Computed values

Ba₃AuAg₃ (space group C2/m, no. 12), (100) face, 11.2 Å film / HSE06 (remark: doubtful: it includes the strain energy of another functional's geometry) / surface energy γ: 0.4 J m-2
CsPbCl₂Br (space group P4/mbm, no. 127), (101) face, 9.4 Å film / PBEsol / surface energy γ: 0.2 J m-2
Mg₆AuGa (space group I4/mmm, no. 139), (100) face, 9.8 Å film / HSE06 (remark: doubtful: it includes the strain energy of another functional's geometry) / surface energy γ: 0.6 J m-2
RuIrPd (space group P3m1, no. 156), (11-20) face, 6.8 Å film / r2SCAN / surface energy γ: 2.7 J m-2